DFT results

GGA-PBEsol predicts that GdCd4O(BO3)3 (space group Cm) has a formation enthalpy of -2.05 eV/atom.